Computed values

Ag3Cu7 [R-3m], Mn substituting for Cu (site 1 of 4), 4.76% Mn / r²SCAN / lattice parameter a 2.696 Å / lattice constant c 64.34 Å / average of the 12 shortest interatomic distances from the doping site 2.634 Å / change in average atomic volume 0.826 %